Calculated properties

At the HSE06 hybrid DFT level, Fe on Ga's site in Ga3AlP4 [P-43m] (an ordered alloy) (remark: this method missed its lab check on levels) shows a zero-phonon line energy E_ZPL for capture of an electron by the defect with charge 0 of 1.52 eV, a relaxation energy for electron capture in charge state 0 of 0.12 eV, a vertical emission energy for radiative electron capture by the 0 state of 1.41 eV and a free-to-bound emission linewidth at room temperature (electron capture in charge state 0) of 0.18 eV.

According to HSE06 on r2SCAN geometries, Zn-doped AlAs (F-43m, 6.25% of Al sites substituted, 1.4×10²¹ cm⁻³) (without spin-orbit coupling, periodic arrangement of neutral dopant atoms, undoped bulk r2SCAN cell dimensions) (remark: this method missed its lab check) has a Drude effective mass for an equal density of holes in the rigid bands of the undoped host of 0.554 m₀ and an unscreened plasmon energy of the undoped host at matched hole density in the rigid-band approximation (RBA) of 1.84 eV.

According to r2SCAN+rVV10//rev-vdW-DF2, SiH2CH3 adsorbed at 1.8 C6H6 nm⁻² precoverage on the Si-terminated tetragonal MoSi2(112) surface (lateral cell area: 1.65 nm²) (remark: the same calculation in rev-vdW-DF2 missed its lab check on clean surfaces; the clean surface's cell may differ in width) has a change in adsorbate binding energy from the clean surface (positive = weakened, negative = strengthened) of 0.22 eV.

At the r2SCAN meta-GGA level, an O atom (bonded to 3 In; 3.93 Å from the defect) at interstitial H (charge +1; as a hydroxyl; nearest metals In at 2.5 Å, In at 2.6 Å, In at 2.6 Å, In at 2.7 Å and In at 3.2 Å) in a-InGaZnO (In:Ga:Zn = 10:1:1) (remark: such values missed their lab check; a learned potential made the glass) shows a ¹⁷O QCC (C_Q) of 4.76 MHz and an EFG asymmetry parameter η of 0.12.

According to r2SCAN meta-GGA, W on Si's site in Pd2Si [P-62m] (the lowest of the inequivalent sites, rich limits set by the pure elements or spontaneous vacancies, ignoring other compounds) (remark: not checked against measurements) has a heat of solution of bulk tungsten at the Pd-rich limit of 1.59 eV and a heat of solution of bulk tungsten at the Si-rich limit of 3.67 eV.

At the rev-vdW-DF2//r2SCAN+rVV10 level, the removal of one surface atom as NH3(g) on GaN(0001) with every outermost Ga singly capped (OH:H2O = 3:1), after adsorptive uptake of 5.7 HCl nm⁻² (A = 1.05 nm² per surface cell) (remark: not checked against measurements; a rebuilt layer, which a real surface needn't reach; an upper bound; the polar slab has an unscreened field; the starting surface has a lower form) shows an energy of removal at the most favourable site found, using surface ligands where any are needed of 1.43 eV.

According to DFT (PBEsol), the band of the antisymmetric N-C stretch of CH3 bonded to N (mixed with the rock of CH3 bonded to N; the lower in wavenumber of 2 such; one mode per cell) at the reacting site after the step O-H* + HfCp(NMe2)3 → O-Hf(NMe2)3* + CpH on α-cristobalite SiO2(101) with a single-silanol density of 4.9 nm⁻² (A_cell = 1.6 nm²) (remark: not checked against measurements; the product may have lower forms) has an IR intensity per cell with the field normal to the surface of 11 km/mol.

According to B3LYP-D4/C-PCM, the second transition state in the aqueous cleavage of the Si-Br bond of Si(SiH3)3-Br (a cluster model of silicon after a halogen's etch) by HF (6 further explicit waters, etchant at 1 mol/L, associative path; at this point: 2 H transfers) has an internuclear distance of the scissile Si–Br bond to the leaving group of 3.006 Å and an imaginary-mode frequency ν_i (magnitude) of 418 cm⁻¹.

According to r2SCAN on HSE06 geometries, a pair made of F replacing O and a missing Zr atom in zircon-type ZrSiO4 (charge 0, spin 1/2, about C1 symmetry, nucleus: F with 1 Si at 1.62 Å and 1 Zr at 2.48 Å, part of the defect, 3.17 Å from the atom with the most spin) (remark: this charge is never the stable one; in a test radical the isotropic part was over 25% off the all-electron value) has a ¹⁹F isotropic hyperfine interaction A_iso of -1.58 MHz and a ¹⁹F axial hyperfine parameter (A∥ − a_iso)/2 of 2.60 MHz.

At the r2SCAN-D4//ωB97X-D3(BJ) level, the gas-phase proton-transfer reaction IrF6 + CH3SH → Ir(CH3S)F5 + HF (remark: the same calculation in ωB97M-V missed its lab check on activation energies; one step's saddle wasn't found in DFT; strong spin-orbit coupling is left out) shows a ΔH≠ at T = 298 K, quartet spin surface, step 2 of 2, relative to separated reactants of 54.3 kJ mol⁻¹.

At the rev-vdW-DF2//r2SCAN+rVV10 level, the etch step (*N)2(*NH)Sn(NH2) + HF(g) → (*N)2(*NH)SnF + NH3(g) (HF replacing NH2; Sn in place of the reacting Si atom) on β-Si3N4(0001) with 6.0 NH2 and 6.0 NH per nm² (1.50 nm² cell) (remark: r2SCAN+rVV10 missed its lab check on barriers) shows an E_a (from the adsorbed state) of 0.29 eV, a transition-state energy relative to the separated reactants of -0.56 eV and an activation energy of the reverse reaction starting from the adsorbed products of 0.27 eV.

At the PBEsol ΔSCF on r2SCAN geometries level, a pair made of Cl replacing C and Ga replacing Si in 4H-SiC (4H polytype, charge +2, on the C site with 4 Si at 1.89 Å and the Si site with 4 C at 1.89 to 1.90 Å, atom: C with 3 Si at 1.85 to 1.87 Å and 1 Ga at 1.93 Å, 1.9 Å from the defect) (remark: such values missed their lab check) shows a C 1s BE shift referenced to the same crystallographic site in the pristine host of 0.41 eV and a C 1s XPS chemical shift vs. the mean of all carbon sites in the defect-free crystal of 0.44 eV.

At the HSE06 band edges on the r2SCAN+rVV10 line-up level, a shorted FeCAP made of (111)-oriented Pca21 ZrO2 and Ru(0001) electrodes (6 cation planes thick, hcp Ru strained to fit the film, abrupt single-domain model, polarization counted from cubic fluorite, with 1/2 O removed and 1/2 N added for each outermost cation at its top interface, polarized toward the top interface) (remark: this method missed its lab check) shows an E_C − E_F at the interface that the polarisation points away from of 1.99 eV, an electron SBH at the interface on the head side of the polarization vector of 1.85 eV, a depth of the valence-band maximum below the electrode Fermi level (P away from the interface) of 3.52 eV and a hole SBH at the interface on the head side of the polarization vector of 3.67 eV.

According to r2SCAN-D4//ωB97X-D3(BJ), the product complex of the gas-phase protolysis Al(CH3CH(CH3)O)(CH3)2 + CH3OH → Al(CH3O)(CH3)2 + CH3CH(CH3)OH (singlet) (remark: not checked against measurements) has an enthalpy relative to the separated reactants at 298 K of -90.2 kJ mol⁻¹.

At the B2GP-PLYP-D3(BJ)//ωB97X-D3(BJ) level, gaseous V(NtBu)Cl3 (name: (tert-butylimido)trichlorovanadium) (remark: not checked against measurements; the double hybrid and the other functionals disagree; spin-contaminated) shows a vertical ionization energy of 11.25 eV, an adiabatic electron affinity of 1.51 eV and a VDE (anion) of 1.89 eV.

At the HISS level, a missing In atom in ZnGaInO4 [P2/m, #10] (cation-ordered structure, In site coordinated by 6 O, average distance 2.19 Å, total magnetic moment 1 μB for q = 0 and 2 μB for q = -1, metastable configuration for q = 0) (remark: may be a broken-symmetry spin state; one charge is never the lowest (negative U); the carrier's state changes on the way, so the curve is extrapolated; from an extrapolated curve; such barriers missed their lab check, and real ones can be far lower) shows a ΔE_b for electron capture, q = 0 (classical, from potential energy curves along the configuration coordinate) of 0.30 eV.

According to optB88-vdW on rev-vdW-DF2 geometries, an ordered monolayer of the thiol C10H5F17S (R-SH → RS* + H*, R = 1H,1H,2H,2H-perfluorodecyl, H* on a surface anion) on adsorbate-free rutile-type GeO2(110) (molecular coverage 3.74 nm⁻², 2 per periodic cell) (remark: not checked against measurements; sensitive to the slab's thickness) has an energy of reaction per attached molecule starting from the unfunctionalised substrate and the gas (negative if downhill) of -2.37 eV.

At the DFT-LDA level, an antiparallel bilayer of CdI2-type ZnBr2 on HfSe2 sliding from AbC AcB to AbC BaC stacking (stacking sequence read from the bottom up, capital letters denote anions, lattice-matched by strain) (remark: not checked against measurements) shows a max. interlayer shear stress τ_max leaving AbC AcB stacking order of 349 MPa.

According to binary-encounter-Bethe (BEB) theory on G0W0 levels//ωB97X-D3(BJ), gaseous PO(OMe) (name: methoxooxophosphorus) (remark: not checked against measurements) has a total EI cross section (100 eV) of 8.93 Å², a total EI cross section (200 eV) of 7.37 Å², a total EI cross section (500 eV) of 4.46 Å² and a total EI cross section (1000 eV) of 2.73 Å².

At the RPBE//rev-vdW-DF2 level, the reaction CH2CHCH(CH2)O* → CH2CHCHCH2* + O* on Rh(100) shows a forward barrier E_a,fwd, referenced to the adsorbed reactant of 0.65 eV.

According to LAK on r2SCAN geometries, an In atom (bonded to 7 O; to 6 O without the defect; 1.92 Å from the defect) at an O vacancy with one H 6.8 Å away (charge +1; as H on metal; the missing O was bonded to 2 In, 1 Ga and 1 Zn; the metals nearest to the vacant site are Zn at 1.9 Å, In at 1.9 Å, Ga at 2.3 Å, In at 2.5 Å and In at 3.4 Å) in a-InGaZnO (In:Ga:Zn = 3:2:1) (remark: such values missed their lab check, which had only other elements; a learned potential made the glass; includes a lasting rearrangement of the glass) has a ¹¹⁵In quadrupolar coupling constant C_Q of 101 MHz.

According to TASK, interstitial C near the interface of nitrided SiO2 on 4H-SiC(11-20) (0.9 Å into the amorphous SiO2 from interface 2, bonded to 1 N at charge +2, bonded to 1 H + 1 O + 2 Si at charge -2) (remark: one site in one model; includes a wider rearrangement of the stack; the defect moves or rebonds away from this site; the same calculation in HSE06 missed its lab check) has an effective correlation energy U for defect charge q = -1 of 0.85 eV.

At the transition-state theory with Eckart tunneling on PW6B95-D3(BJ)//ωB97X-D3(BJ) level, the gas-phase ligand exchange Pt(CH3)2(cod) + GeH4 → PtH(CH3)(cod) + GeH3CH3 (cod: 1,5-cyclooctadiene) (remark: not checked against measurements) shows a log₁₀ of the rate coefficient in cm³ molecule⁻¹ s⁻¹ at 100 °C in the high-pressure limit of -31.9, a log₁₀ of the rate coefficient in cm³ molecule⁻¹ s⁻¹ at 200 °C in the high-pressure limit of -28.2, a log₁₀ of the rate coefficient in cm³ molecule⁻¹ s⁻¹ at 300 °C in the high-pressure limit of -25.8 and a log₁₀ of the rate coefficient in cm³ molecule⁻¹ s⁻¹ at 400 °C in the high-pressure limit of -24.1.

According to harmonic transition-state theory on optB88-vdW//rev-vdW-DF2, the reaction Ru(cymene)(tmm)* → Ru(cymene)* + tmm* on Ru(0001) precovered with 5.0 H per nm² (1.59 nm² cell, cymene: p-cymene, tmm: trimethylenemethane) (remark: the same calculation in rev-vdW-DF2 missed its lab check on clean surfaces' barriers; the search may have missed a lower arrangement of the layer; any barrier to entering the layer is left out; DFT didn't follow the whole path; may be too fast, as any rise to the separated fragments isn't counted) has a log10 γ (reaction probability per gas-phase collision with the surface, no blocking by the layer, 300 °C) of 0.0.